| Formula | Case | Method | Result |
|---|---|---|---|
| CoCl2 adsorbed on Co/Si-terminated CoSi(100) | - | rev-vdW-DF2 | d(Co_ads–Si_surf), shortest 2.18 angstrom; d_min(Co_ads-Co_surf) 2.48 angstrom; d(Cl_ads–Co_surf), shortest 2.25 angstrom; length of the longest Co-Cl bond within the adsorbed species 2.23 angstrom |
| CoCp adsorbed on Si-terminated CoSi2(111) precovered with 16.1 Si per nm² | surface cell area 1.12 nm² | rev-vdW-DF2 | d(Co_ads–Si_surf), shortest 2.29 angstrom; intra-adsorbate Co–C bond length 2.10 angstrom; maximum C–C bond distance in the adsorbate 1.44 angstrom |